Computed values

| crystal | symmetry | method | result |
|---|---|---|---|
| GaIn11La2Li2 | No. 42 | PET-OMat-S (machine-learned potential) | shear modulus (Hill average) 19.08 GPa; Young's modulus (Hill average) 49.98 GPa; highest zone-centre vibration of the computed cell 218.1 cm⁻¹; energy of mixing from LiLaIn6 and LiLaGa6 in the P4/mmm structure 7.813 meV/atom |
| Al6AsP2Sb3 | No. 157 | PET-MAD-S 1.6 (machine-learned potential) | shear modulus (Hill average) 32.99 GPa; Young's modulus (Hill average) 84.04 GPa; highest zone-centre vibration of the computed cell 398.4 cm⁻¹; energy of mixing from Al2AsSb and Al2PSb in the P3m1 structure -1.190 meV/atom |
| C3GeSi3Sn | No. 8 | PET-OMat-S (machine-learned potential) | shear modulus (Hill average) 92.28 GPa; Young's modulus (Hill average) 225.9 GPa; Poisson's ratio (Hill average) 0.224; Vickers hardness (empirical estimate) 13.93 GPa |
| Cs6Cl5Br | Cmmm | PBEsol | shear modulus (Hill average) 10.77 GPa; Young's modulus (Hill average) 27.05 GPa |
| Fe4O12SeTe | No. 65 | SevenNet-0 (machine-learned potential) | shear modulus (Hill average) 84.41 GPa; Young's modulus (Hill average) 214.9 GPa; highest zone-centre vibration of the computed cell 736.8 cm⁻¹; energy of mixing from Fe2TeO6 and Fe2SeO6 in the P42/mnm structure -0.395 meV/atom; Poisson's ratio (Hill average) 0.273; longitudinal speed of sound in a polycrystal 7.118 km/s |
| NbO15Ta5 | No. 1 | SevenNet-0+D3(BJ) (machine-learned potential) | shear modulus (Hill average) 52.97 GPa; Young's modulus (Hill average) 139.1 GPa; highest zone-centre vibration of the computed cell 931.1 cm⁻¹; energy of mixing from Ta2O5 and Nb2O5 in the Cm structure 1.749 meV/atom; Poisson's ratio (Hill average) 0.314; longitudinal speed of sound in a polycrystal 5.103 km/s |
| Al2GaInO6 | No. 8 | MACE-MPA-0+D3(BJ) (machine-learned potential) | shear modulus (Hill average) 71.74 GPa; Young's modulus (Hill average) 186.6 GPa; Poisson's ratio (Hill average) 0.301; longitudinal speed of sound in a polycrystal 7.043 km/s; transverse speed of sound in a polycrystal 3.760 km/s; elastic Debye temperature 563.2 K |
| Ga4AlP5 | I-4m2 | PET-MAD-S 1.6 (machine-learned potential) | shear modulus (Hill average) 48.71 GPa; Young's modulus (Hill average) 121.1 GPa; elastic constant C11 152.2 GPa; elastic constant C12 25.89 GPa; elastic constant C13 56.73 GPa; elastic constant C33 122.7 GPa |